DFT results

Formula & Symmetry & Case & Theory & Remark & Result \\
\hline
tetragonal MnCoIr$_{6}$ & P4/mmm, tetragonal & - & r²SCAN & - & calculated energy band gap 0.00 eV \\
rhombohedral ScHf$_{2}$Zr$_{4}$ & R$\bar{3}$m, rhombohedral & - & r²SCAN & - & small-sphere absorption in water over the 400–700 nm range 13 μm²/μm³; small-sphere absorption in water over the 700–1350 nm range 4.4 μm²/μm³ \\
LaRu2B6 & Immm & 99Ru Mössbauer spectrum & r²SCAN & - & Ru Mössbauer shift δ (w.r.t. Ru metal) -0.24 mm/s; Ru quadrupole coupling constant -0.30 mm/s; electric field gradient (EFG) V$_{zz}$ at ruthenium nuclei -3.88 ×10²¹ V/m²; electric field gradient asymmetry η at the ruthenium nucleus 0.89 \\
orthorhombic Hg$_{2}$CdTe$_{2}$S & Cmc2$_{1}$, orthorhombic & - & r²SCAN+rVV10 shifted to the HSE06 gap & - & calculated E$_{onset}$ − E$_{g}$ 0.06 eV; photon energy at which the direct absorption coefficient reaches 10 μm⁻¹ 2.27 eV; linear absorption coefficient (direct transitions, 589 nm) 8.8 per μm; ideal PCE at 0.5 μm absorber thickness (direct transitions only) 20.8 % \\
orthorhombic Rb$_{2}$Pd(NO$_{2}$)$_{2}$Cl$_{2}$ & Cmce, orthorhombic & - & r²SCAN & - & CBM effective mass 2.50 mₑ \\
triclinic C$_{12}$H$_{8}$FN$_{2}$O$_{2}$V & P$\bar{1}$, triclinic & - & r²SCAN+rVV10 & - & volume 9.8 Å^3/atom \\
orthorhombic La$_{3}$Rh$_{3}$Ga & Cmcm, orthorhombic & - & r²SCAN & - & interband contribution to ε$_{2}$ at 3 eV 15; interband contribution to ε$_{2}$ at 5 eV 7.8 \\
cubic Cs$_{2}$TlBiF$_{6}$ & Fm$\bar{3}$m, cubic & - & r²SCAN shifted to the HSE06 gap+SOC & - & n(0) 1.72; electronic contribution to the dielectric constant 2.95; real refractive index (589 nm) 1.78; Abbe coefficient 13; photon energy at which the direct absorption coefficient reaches 1 μm⁻¹ 2.83 eV; calculated E$_{onset}$ − E$_{g}$ 0.06 eV \\
tetragonal Ti$_{2}$Ni$_{2}$Sn & P4/mbm, tetragonal & - & r²SCAN & - & small-sphere absorption in water over the 400–700 nm range 12 μm²/μm³; small-sphere absorption in water over the 700–1350 nm range 3.9 μm²/μm³ \\
monoclinic Sc$_{6}$BS$_{5}$ & C2/m, monoclinic & - & r²SCAN & - & maximum ρλ over the transport axes 17.0 ×10⁻¹⁶ Ω m² \\
tetragonal ordered ScRh$_{2}$In$_{0.5}$Al$_{0.5}$ & P4/mmm, tetragonal & - & r²SCAN & metallic, and in good metals electrons carry most of the heat & K/μ 1.97; v$_{l}$ 5.80 km s⁻¹; transverse sound velocity 3.19 km s⁻¹; Debye velocity 3.56 km s⁻¹; Debye temp. 425 K; glass limit of κ$_{lat}$ 1.1 W/(m·K) \\
monoclinic Au$_{2}$ZnGa & C2/c, monoclinic & - & r²SCAN & - & mean Bader basin volume V$_{Bader}$ of Au 22.1 Å^3; mean Bader basin volume V$_{Bader}$ of Zn 12.6 Å^3; mean Bader basin volume V$_{Bader}$ of Ga 13.7 Å^3 \\
triclinic C$_{16}$H$_{8}$Cl$_{3}$Cu$_{2}$N$_{4}$S$_{4}$Se$_{4}$ & P$\bar{1}$, triclinic & - & r²SCAN+rVV10 & - & elastic tensor component C$_{45}$ 0.4 GPa; elastic tensor component C$_{46}$ -1.8 GPa; elastic tensor component C$_{56}$ 0.4 GPa \\
orthorhombic YPtAu & Cmcm, orthorhombic & - & r²SCAN & - & formation energy -1.03 eV atom⁻¹ \\
Na$_{3}$LiU$_{2}$Te$_{6}$ & C2/m & - & r²SCAN+rVV10 & - & mean Bader charge on sodium atoms 0.85 e; mean Bader charge on lithium atoms 0.91 e; mean Bader charge on uranium atoms 1.77 e; mean Bader charge on tellurium atoms -1.17 e \\
KBiGeO4 & P21/m & - & r²SCAN & - & b-axis hole effective mass 2.5 mₑ; hole band mass in a direction inclined at 2° to [100] 2.7 mₑ; hole effective mass at 2 degrees from the direction perpendicular to the ab plane 31 mₑ \\